Simulation summary

When CuAl4Si (R-3m) is calculated with PBEsol, the energy of formation is -0.04 eV per atom. We ran PBEsol on GaIn$_3$As$_4$ (P2/m) (P = 1.5 GPa) and found that its volume is 21.4 Å³ per atom. When Ti$_6$AgIn (Pm$\bar{3}$) is calculated with PBEsol, the highest zone-centre vibration of the computed cell is 313.6 cm⁻¹, the Poisson's ratio (Hill average) is 0.281, the longitudinal speed of sound in a polycrystal is 5.745 km/s, the transverse speed of sound in a polycrystal is 3.171 km/s and the elastic Debye temperature is 411.1 K. We ran r²SCAN on thallium(I) hexafluoroarsenate (R$\bar{3}$) (+3% isotropic strain within the (11$\bar{2}$0) plane) (remark: doubtful: two programs disagree under PBEsol) and found that its mean distance to the nearest neighbour is 1.892 Å, its shortest distance from As to its first shell of neighbours is 1.740 Å, its longest distance from As to its first shell of neighbours is 1.745 Å and its strain normal to the (11-20) plane is -1.943 %. When VRuIr$_2$O$_8$ (Immm) is calculated with SCAN, the net moment is 0.12 μB per atom. We ran HSE12 on magnesium selenide (R3m) (-1.6% [1$\bar{1}$00] uniaxial strain) and found that its theoretical band gap is 3.97 eV. As measured, unstrained MgSe (zinc blende, F-43m) has a band gap of 4.05 eV (300 K). When InAl3P3As (P3m1) is calculated with PET-OMat-S (machine-learned potential), the energy of formation is -0.47 eV per atom. When CdSiN2 (I-42d) (-1.2% biaxial strain in the (001) plane) is calculated with PBEsol, the theoretical smallest direct gap is 2.361 eV.